PBEsol run on Si: the Si(001) surface with 1 Cl, 1 Ge and 3 H added, structure c76851 finished: energy change from the start = -0.66 eV